Computed values

hybrid DFT (HSE06) run on wurtzite AlN (P63mc), Ir on Al's site, charge 0, spin 1, about C3v symmetry, nucleus: Al with 4 N at 1.89 to 1.90 Å, 5.4 Å from the atom with the most spin, mean of 3 alike finished: ²⁷Al quadrupolar coupling constant = 1.84 MHz, asymmetry of the EFG tensor = 0.20, spin density integrated over the atom's Voronoi cell = 0.001 electrons
r²SCAN on HSE06 geometries run on alpha-alumina (R-3c, rhombohedral), Ta_i, charge +1, spin 1, about S6 symmetry, nucleus: Al with 6 O at 1.85 to 1.98 Å, 5.15 Å from the atom with the most spin, mean of 6 alike finished: ²⁷Al quadrupolar coupling constant = 2.26 MHz, spin density integrated over the atom's Voronoi cell = 0.000 electrons